Simulation summary

* Ti5Te (100) (space group Cmmm), t_film = 8.1 Å: PBEsol+DMFT largest lasting moment of a d shell in the paramagnet 0.451 μB, largest instantaneous moment of a d shell 1.768 μB, mass enhancement of the quasiparticles 1.329
* Cu2ZnGeS3Te (space group Cm), neutral antisite Zn on the Te sublattice, supercell size: 32 atoms, reference: pure elements: HSE06 (remark: doubtful: it includes the strain energy of another functional's geometry) formation energy 1.91 eV
* ordered Zn0.5Hg1.5GeTe4 (space group C2): PBEsol mean distance from Hg to its 4 nearest neighbours 2.819 Å, mean distance from Zn to its 4 nearest neighbours 2.689 Å
* Zr2AuGe2 (space group P4/mbm), Sc at the Zr position, substitution level 1/12: OFR2 density of states within about 0.4 eV of the Fermi level 0.401 states/eV per atom
* K4HClBr2 (space group P2/m), neutral interstitial Cu, 32-atom host supercell: AM05 (remark: doubtful) computed widest gap near the Fermi level 1.313 eV
* ordered Sn0.5Ge0.5O2 (space group Cmmm), B at the Ge position, substitution level 1/8: r²SCAN lattice constant a 6.266 Å, lattice constant b 6.511 Å, lattice constant c 3.105 Å, mean distance from the doped site to its 6 nearest neighbours 1.933 Å, change in volume per atom -1.052 %
* Sc8Ir4ZnIn (space group C2/m): PBEsol formation energy -0.71 eV/atom
* Pd2Ge3 (space group Pnma), Co substituting for Pd (6-fold site), 12.5% Co: HISS density of states within about 0.4 eV of the Fermi level 0.212 states/eV per atom